Calculations on the Cd-vacancy pair (Cd_Ga–V_N) in GaN (charge +1, spin 1/2, about Cs symmetry, nucleus: Ga with 4 N at 1.93 to 1.99 Å, 6.23 Å from the atom with the most spin, mean of 2 alike) with HSE06 (remark: this charge is never the stable one; rough, as it's sensitive to the k-mesh; the isotropic part lacks core polarization) yield a principal value of A(⁶⁹Ga) closest to zero of 20.2 MHz, a ⁶⁹Ga principal hyperfine coupling constant (second largest in magnitude) of 20.5 MHz and a principal value of A(⁶⁹Ga) with the greatest magnitude of 24.7 MHz.